formula	symmetry	theory	remark	energy given off on taking up solid Si [eV per Si atom]
pyrochlore Y2Hf2O7	Fd-3m	r²SCAN	the crystal is unstable	0.14